Task: estimate the r2SCAN+D4 result for the LaBrI2 (010) surface (P21/m) (11.4 Å thick).
Answer: electron affinity 3.67 eV

Task: estimate the GW (G0W0@r2SCAN) result for SbAs3Te6 (P21/m).
Answer: calculated maximum gap around the Fermi energy 0.670 eV and calculated gap between the highest occupied and lowest unoccupied levels 0.670 eV